Computed values

r²SCAN+rVV10 gives Cs3Pu2ZrTe6 (C2/m) a V/N of 38.9 Å3/atom.
r²SCAN gives Ti2ZnAl (P4/mmm, No. 123) a V/N of 15.8 Å3/atom.